{"formula": "orthorhombic Sn₂MgO₅", "sg": "Cmcm", "case": "+1% uniaxial strain parallel to [010]", "xc": "rigid-ion Morse (force field)", "mean atomic volume [Å³/atom]": 13.1}
{"formula": "monoclinic AlGa₃In₂P₆", "sg": "Cm", "case": "under biaxial strain of -0.8% in the (100) plane", "xc": "PBEsol", "mean atomic volume [Å³/atom]": 21.6}
{"formula": "wurtzite beryllium telluride", "case": "under biaxial strain of -1.2% in the (0001) plane", "xc": "SevenNet-l3i5 (machine-learned potential)", "mean atomic volume [Å³/atom]": 22.5}
{"formula": "cubic Cu₆NBr₃", "sg": "Fm-3m", "xc": "PET-OMat-S (machine-learned potential)", "mean atomic volume [Å³/atom]": 17.5}